According to r2SCAN+rVV10, NaCaYCl6 [P-31c] has a distance to the next valence band of 0.02 eV.